When Ca on the Y site (CaY) in yttrium scandium iridium oxide (Y2ScIrO6) in P21/c is calculated with r2SCAN, against HSE06's band edges, the acceptor ionization energy is 0.68 eV, the energy separation between the deepest defect level and the nearest band edge is 0.68 eV, the peak position of the acceptor luminescence band is 2.35 eV and the classical energy barrier to non-radiative capture at the defect is 2.10 eV. When Ge1 Sr4 Te2 (103) in I-42d is calculated with r2SCAN+rVV10 (remark: may be polar), the surface energy is 0.7 J m-2. We ran DFT-r2SCAN on intermetallic ThCu4Cd in F-43m and found that its volume is 16 Å³/atom. We ran DFT-r2SCAN on ordered AlAs0.5P0.5 (112) in P-4m2 and found that its ionization potential is 5.8 eV.